DFT results

When AlP (F-43m) with S on 1.56% of the P sites (3.8×10²⁰ cm⁻³) (periodic array of neutral dopants, at the undoped r2SCAN lattice, no spin-orbit coupling) is calculated with r2SCAN meta-GGA (remark: the same calculation in HSE06 missed its lab check), the Drude effective mass of the dopant-free host with as many conduction electrons, modelled with rigid bands is 0.387 m_e and the ħω_p (unscreened, undoped host in the RBA, equal electron density) is 1.16 eV.
We ran RPBE-D3(0) on r2SCAN+rVV10 geometries on a lone N atom on freestanding monolayer h-BN hosting a 21.8° tilt boundary of 5–7 rings with homonuclear B–B bonds (where it lands from above, the relaxed defect's two sides differing and one being called the upper) and found that its net spin moment is 1 μ_B.
We ran optB88-vdW//rev-vdW-DF2 on the reaction iPr-amd* → CH3CH(CH3)NCCH3* + CH3CH(CH3)N* on Al-terminated NiAl(100) (iPr-amd: N,N'-diisopropylacetamidinate) (remark: not checked against measurements) and found that its energy of reaction with all species adsorbed separately is -0.68 eV.
When the recoil ejection of Cl from the surface of (2×1)-reconstructed germanium (100) surface with one chlorine atom bonded to each dimer atom (25° off-normal (outward) kick at a random open azimuth to the topmost Cl with 1 Cl-Ge bond to the surface, 4.607 eV, one trajectory, 1.28 nm² cell, 0 K) is calculated with r2SCAN molecular dynamics, the perpendicular kinetic energy E⊥ of Cl at 12.36 fs is 2.87 eV, the perpendicular kinetic energy E⊥ of Cl at 27.53 fs is 1.66 eV, the perpendicular kinetic energy E⊥ of Cl at 46.31 fs is 0.84 eV, the perpendicular kinetic energy E⊥ of Cl at 73.13 fs is 0.45 eV and the perpendicular kinetic energy E⊥ of Cl at 108.07 fs is 0.32 eV.
We ran HSE06 at r2SCAN's lattice on the Li_Ga–Si_Ga pair in monoclinic gallium oxide (charge 0, at a 4-fold site of Ga, C1 symmetry, local vibrational mode: the highest of 3, mainly a stretch of O-Si) (remark: its lab check passed, but had no case like this) and found that its harmonic vibrational frequency is 995 cm-1.
We ran r2SCAN ΔSCF on an O atom (neighbours Zn at 2.03 Å (which has 4 O), In at 2.10 Å (5 O), Zn at 2.17 Å (5 O), In at 2.17 Å (6 O); 3.36 Å from the defect) at an O vacancy (charge 0; the missing O was bonded to 2 In and 2 Zn; nearest metals Zn at 1.4 Å, In at 1.8 Å, Zn at 1.9 Å, In at 2.5 Å and In at 3.5 Å) in In-Ga-Zn oxide (amorphous, 2:1:3 metal atomic ratio) (remark: not checked against measurements; a learned potential made the glass) and found that its core-electron binding energy shift ΔCEBE of O 1s from the O mean in the defect-free film is -0.34 eV.
When the Ag_Bi defect in rhombohedral bismuth telluride [R-3m] is calculated with HSE06 hybrid DFT (remark: this charge state isn't settled), the r_min(Ag–Te), charge state q = 0 is 2.86 Å, the off-center distance of the Ag dopant, charge state 0 is 0.46 Å, the r_min(Ag–Te), charge state q = -2 is 2.77 Å and the off-center distance of the Ag dopant, charge state -2 is 0.84 Å.
We ran r2SCAN meta-GGA on the O_As–O_As pair in zincblende gallium arsenide [F-43m] (charge +2, C2v symmetry, atom: the other of the defect's two O, with 3 Ga as neighbours) and found that its single-atom spring constant k_max along the stiffest direction with all other atoms clamped is 9.86 eV/Å², its on-site force constant along the intermediate principal axis (all other atoms fixed) is 8.54 eV/Å² and its on-site force constant along the softest direction (all other atoms fixed) is 4.16 eV/Å².
When one N2 molecule in amorphous SnO2 (at one cell's bottleneck, centred 1.64 Å from the nearest atom of the undisturbed glass, closest contact N to O 2.26 Å) is calculated with rev-vdW-DF2 on r2SCAN+rVV10 geometries (remark: not checked against measurements; a learned potential made the glass; for the intact gas, which may also react with the glass; what the saddle joins is unconfirmed; the top is approximate, as no saddle converged), the overall permeation barrier along the optimal minimum-energy path (MEP) through the glass, referenced to the isolated gas species is 3.64 eV and the migration energy Em (deepest site to the peak of the lowest-barrier path across the glass) is 2.61 eV.
When Cl-doped amorphous Ga-Zn-O (one Cl_O, Ga:Zn = 5:1) is calculated with HSE06 hybrid DFT (remark: a learned potential made the glass; not checked against measurements; a lower hop is often missed; one hop doesn't show how mobile it is), the standard deviation over sites of the lowest single-hop barrier for Cl migration, charge +1 is 1.00 eV.
When the YCl3···SiH2Cl2 precursor complex on the gas-phase silylation pathway to Y(SiHCl2)Cl2 + HCl (singlet state) is calculated with ωB97X-D3(BJ), the H–Cl distance (bond formed in the reaction) is 3.12 Å and the H-Cl Mayer bond order (bond formed by the reaction) is 0.00.
We ran r2SCAN meta-GGA on the Sr_Al defect in wurtzite aluminum nitride [P6_3mc] (spin-polarized, total moment 2 μB at charge state +1 and 1 μB at charge state 0) (remark: such energies were too low in their lab check) and found that its vertical emission energy for radiative capture of an electron by the defect in charge state +1 is 4.16 eV and its optical ionization energy (vertical) for hole detrapping from charge +1 is 0.74 eV.
When an O atom (bonded to 3 Ga at 1.84 to 1.95 Å) (the higher in coupling of 2 such) in amorphous gallium-zinc oxide (2:1 Ga:Zn) (pristine, quenched model 4) is calculated with LAK on r2SCAN geometries (remark: such values missed their lab check; a learned potential made the glass), the ¹⁷O quadrupole coupling constant (C_Q) is 5.77 MHz.
When the C_O defect in HfZrO4 (HZO) [Pc] (at an O site coordinated by 2 Hf and 2 Zr (mean distance 2.19 Å), magnetic moment 0 μB in charge state +2 and 1 μB in charge state +1, metastable configuration in charge state +1) is calculated with HISS (remark: it has rearranged away from the named sites; one charge is never the lowest (negative U); such barriers missed their lab check, and real ones can be far lower), the ΔEb for e⁻ capture (Marcus), initial charge state +2 is 0.02 eV.
We ran HSE06 at r2SCAN's lattice on F on O's site next to interstitial H in cubic Sc2O3 [Ia-3] (charge -1, C1 symmetry, local vibrational mode: the highest of 3) and found that its harmonic frequency calculated in the 80-atom host supercell with one k-point is 1450 cm-1.
When the Bi_Zn defect in sphalerite zinc telluride is calculated with HSE06 hybrid DFT (remark: spin-orbit coupling matters here, and is left out), the (+/0) level relative to the valence band maximum is 1.51 eV, the donor ionization energy (+/0) is 0.81 eV, the acceptor ionization energy (0/−) is 1.85 eV and the (0/−) level's depth below the conduction band minimum is 0.47 eV.
When ZnTe:I (F-43m, N_I = 5.6×10²⁰ cm⁻³, 3.12% of Te sites) (neutral dopants in a periodic supercell, lattice constants fixed at the undoped r2SCAN+rVV10 values, without SOC) is calculated with LAK on r2SCAN geometries (remark: not checked against measurements), the electron Fermi energy (EF − Ec) from the unperturbed host band structure at the same carrier concentration is 0.483 eV and the rigid-band DOS at EF of the host at the same n-type carrier concentration is 4.2e+21 per eV per cm³.
When an extra Ru atom in amorphous La2Hf2O7 (charge +1, mean over cells) is calculated with r2SCAN meta-GGA (remark: a learned potential made the glass), the Bader charge of ruthenium (Ru) at the beginning of the diffusion hop is 0.65 e, the net spin moment at the initial site of the migration path is 1 μ_B, the shortest interatomic distance to Ru in the initial state of migration is 2.01 Å and the network deformation energy of the glass in the initial configuration of the diffusion hop is 1.59 eV.
When the gas-phase reaction BBr(OH)2 + H2O → B(OH)3 + HBr is calculated with ωB97X-D3(BJ), the length of the newly formed B–O bond in the first product is 1.37 Å, the first-product Mayer bond order for the newly created B–O bond is 1.41, the Hirshfeld atomic charge of boron in product 1 is 0.31 e, the length of the new hydrogen–bromine bond in the second reaction product is 1.42 Å and the H-Br Mayer BO (bond formed, product 2) is 0.99.
We ran LAK on r2SCAN geometries on an In atom (bonded to 6 O at 2.12 to 2.34 Å) in amorphous In-Zn oxide (In:Zn = 2:1) (defect-free, quenched sample 7) (remark: such values missed their lab check, which had only other elements; a learned potential made the glass) and found that its ¹¹⁵In nuclear quadrupole coupling constant (C_Q) is 174 MHz.
When SiH3CH3* dissociation to SiH2CH3* and H* on CH3CH(CH3)O-precovered (4.4 nm⁻²), Si-terminated C54-TiSi2(111) (1.36 nm² surface supercell) is calculated with RPBE//rev-vdW-DF2 (remark: the surface itself rearranges; the layer rearranges into a lower form than its reference; an adsorbed state may be short-lived; the layer has a lower arrangement that the search missed; the saddle has no imaginary mode on a rigid slab; counts from the reactant's rearranged layer; the top may be too high, as its layer is in a higher form than the reactant's; the search may have missed a lower arrangement of the layer; a reactant or product has no intact minimum; the reactant is unbound in this method, so this means little), the forward barrier Ea,fwd, referenced to the adsorbed reactant is 2.13 eV.
When Pd diffusion via vacancies in ZrB2 (zirconium diboride) [P6/mmm] (on the Zr sublattice, in a pair with one Zr vacancy) is calculated with r2SCAN meta-GGA, the palladium Bader net charge in the minimum-energy state is 0.01 e, the Pd magnetic moment in the lowest-energy configuration is 0 μ_B, the ΔV_rel (ground state) is -4.7 Å^3, the shortest Pd–B interatomic distance in the most stable configuration is 2.31 Å and the shortest Pd–Zr interatomic distance in the most stable configuration is 2.92 Å.
We ran DD-PBE0 on HSE06 geometries on a defect pair of Si-site vanadium and the C self-interstitial in 4H-silicon carbide (4H polytype, charge +2, spin 1/2, on the quasi-cubic site of Si, about Cs symmetry, nucleus: V with 5 C at 1.78 to 2.13 Å and 3 Si at 2.47 to 2.56 Å, part of the defect and with the most spin) (remark: transition-metal guests' couplings missed their lab check; the orbital term is left out, and may be large) and found that its ⁵¹V anisotropic hyperfine coupling constant b (A∥ = A_iso + 2b) is -36.4 MHz.
When the reactant complex of the gas-phase protolysis TiCp(OH)2Cl + H2O → TiCp(OH)3 + HCl (singlet state) is calculated with ωB97M-V//ωB97X-D3(BJ) (remark: not checked against measurements), the relative enthalpy at 298 K (vs. separated reactants) is -32.3 kJ/mol.